formula; space group; theory; energy relative to the I-42m ordering [meV per atom]
Li3SbTe4; Amm2; PET-OMat-S (machine-learned potential); 13.34